First-principles data

bilayer of a-ZrO2 on top of a-Al2O3, Zr atom (bonded to 6 O at 1.99 to 2.61 Å; 2.2 Å from the defect's centre; 0.6 Å into the amorphous ZrO2 from the interface) at an O vacancy (charge +2; 0.3 Å into the amorphous Al2O3 from the interface) in a stack / PBEsol ΔSCF on HSE06 geometries (remark: atoms' shifts narrowly missed their lab check; one small model of the interface; includes a wider rearrangement of the stack; atoms move off their sites; the defect has rebonded away from its first site) / final-state relaxation contribution to the Zr 3d BE shift vs. the same atom with no defect -0.04 eV
orthorhombic Hf0.5Zr0.5O2(100) on amorphous SiO2, Zr atom (bonded to 6 O at 2.01 to 2.29 Å; 2.2 Å from the defect's centre; 3.7 Å into the orthorhombic Hf0.5Zr0.5O2 from the interface) at an O vacancy (charge +1; spin moment 1 μB; 3.0 Å into the orthorhombic Hf0.5Zr0.5O2 from the interface) in a stack / PBEsol ΔSCF on HSE06 geometries (remark: atoms' shifts narrowly missed their lab check; one small model of the interface; the alloy is an ordered stand-in; includes a move of the unpaired electrons, which photoemission may not show) / Zr 3d core-level shift due to final-state effects, taking as reference the mean line inside the defect-free orthorhombic Hf0.5Zr0.5O2 film -0.55 eV